Computed values

Task: estimate the PET-OMat-S (machine-learned potential) result for BaSrZn4 in Immm.
Answer: bulk modulus 30 GPa

Task: estimate the MACE-MPA-0 (machine-learned potential) result for scandium oxysulphide (Sc2O2S) in P-3m1, trigonal.
Answer: bulk modulus 129 GPa